RbTl₂Cu₂Br₇ (space group R32) by r²SCAN+rVV10 -> volume 34.6 Å³ per atom
Hg2MnTe3 (space group P3m1) by r²SCAN+rVV10 -> hole mass (in the ab plane) 0.38 m_e, hole mass (along c) 2.1 m_e